formula & symmetry & case & theory & electron effective mass m* [m_e] \\
\hline
RbAlO$_2$ (rubidium aluminate) & Fd$\bar{3}$m, No. 227 & -1.5% biaxial strain in the (110) plane & LDA & 0.38 \\